Formula & Symmetry & System & Theory & Remark & Result \\
\hline
Y$_{2}$Pd$_{2}$Ga & P4/mbm & neutral point defect $\mathrm{V_{Pd}}$, supercell size: 30 atoms & r²SCAN+D3(BJ)-ATM & - & near-Fermi-level density of states (DOS, window half-width ≈ 0.4 eV) 0.557 states/eV per atom \\
Ta$_{2}$TiO$_{6}$ & P4$_{2}$/mnm & - & PBEsol & - & net spin moment 0.10 μB per atom \\
SrBe$_{2}$N$_{2}$(100) surface & I4/mcm & 5.6 Å thick film & TASK & - & calculated band gap 2.76 eV \\
La$_{2}$Ir$_{4}$SbAs$_{3}$ & P-4m2 & neutral point defect $\mathrm{Sb_{As}}$ (5-fold site), supercell size: 30 atoms & HSE06 & - & near-Fermi-level density of states (DOS, window half-width ≈ 0.4 eV) 0.351 states/eV per atom \\
Ir$_{3}$Rh$_{5}$(110) surface & P4/mmm & 7.6 Å thick film & HISS & - & electron work function 5.50 eV \\
Hf3SnO8 & C2/m & neutral O vacancy (site 2 of 3), 36-atom cell, from the pure elements & r2SCAN & - & defect formation energy 4.98 eV \\
CsTlTe & P3m1 & point defect $\mathrm{Hg_{Tl}}$, site fraction 1/9 & LDA & doubtful: it includes the strain energy of another functional's geometry & substitutional energy 0.47 eV \\
Zr2TaSe4STe & Cm & - & rVV10 & - & compression modulus 34 GPa \\
BaCdOS & P63mc & - & r2SCAN & - & E$_{form}$ -1.91 eV per atom \\
YNb2Ru3 & P4/mmm & - & HSE06 & - & calculated band gap 0.00 eV \\
NaMg2InSe4 & I-42m & (100) surface, 9.4 Å film & PBEsol & - & electron affinity χ 4.15 eV \\
Hf$_{4}$MnFe$_{3}$(110) surface & P4/mmm & 6.6 Å thick film & PBEsol & - & surface formation energy 2.49 J m⁻² \\
Ba4SrIn6 & P-6m2 & neutral In vacancy (10-fold site), 33-atom cell, from the pure elements & PET-MAD-S 1.6 (machine-learned potential) & - & defect formation energy 1.39 eV \\
InAlAsSb & P3m1 & point defect $\mathrm{Mg_{In}}$ (next to 1 As and 3 Sb), site fraction 1/8 & PET-OMat-S (machine-learned potential) & - & substitutional energy -0.18 eV \\
Ga$_{4}$As$_{3}$Bi & Amm2 & point defect $\mathrm{Ge_{As}}$ (site 1 of 2), doped with 16.7% germanium & HSE06 & - & calculated electronic gap between occupied and empty levels 0.000 eV \\
BaScCuSe$_{3}$ & Cmcm & point defect $\mathrm{Pb_{Cu}}$, doped with 16.7% lead & HLE16 & - & calculated largest eigenvalue gap in the neighborhood of the Fermi level 1.229 eV; calculated electronic gap between occupied and empty levels 0.000 eV \\
In$_{12}$Ga$_{3}$Si$_{2}$N$_{13}$ & P1 & near configuration & HSE06 & - & calculated largest eigenvalue gap in the neighborhood of the Fermi level 0.459 eV; calculated electronic gap between occupied and empty levels 0.459 eV \\
Na$_{2}$CdSTe & P3m1 & - & r²SCAN+SOC & - & electron effective mass m* 0.16 m_e \\
La$_{2}$VPt$_{3}$Si$_{4}$ & P-4m2 & point defect $\mathrm{Zn_{Si}}$ (site 2 of 3), site fraction 1/16 & HSE06 & - & substitutional energy 0.73 eV \\
LaAlSi$_{2}$(11-20) surface & P-3m1 & 6.2 Å thick film & HSE06 & doubtful: it includes the strain energy of another functional's geometry & surface formation energy 0.97 J m⁻² \\
CuAl$_{2}$Se$_{4}$ & I-42m & - & LDA & - & near-Fermi-level density of states (DOS, window half-width ≈ 0.2 eV) 0.568 states/eV per atom \\
Ta$_{5}$Mn$_{4}$Fe(110) surface & P4/mmm & 8.6 Å thick film & HISS & - & near-Fermi-level density of states (DOS, window half-width ≈ 0.2 eV) 0.306 states/eV per atom; spin polarization near the Fermi level -12.01 %; highest spin moment of any atom 3.576 Bohr magnetons \\
TiVS$_{3}$ & P2$_{1}$/m & point defect $\mathrm{Sb_{S}}$ (4-fold site), site fraction 1/18 & r2SCAN & - & unit-cell parameter a 6.103 angstrom; length of lattice vector b 3.330 angstrom; c-axis lattice parameter 8.532 angstrom; average nearest-neighbor distance at the 4-coordinate dopant site 2.699 angstrom; atomic volume change ΔΩ/Ω$_{0}$ 1.413 % \\
Pd$_{7}$Sn & Fm-3m & point defect $\mathrm{Pb_{Sn}}$, site fraction 1/4 & PBEsol & - & substitutional energy 1.05 eV \\